Simulation summary

formula, symmetry, system, theory, E_strained − E_unstrained [meV/atom], average in-plane stress (tensile positive) [GPa]
intermetallic RuRhCo2, "C2/m, no. 12", +1% biaxial strain in the (100) plane, PET-OMat-S (machine-learned potential), 3.362, 4.203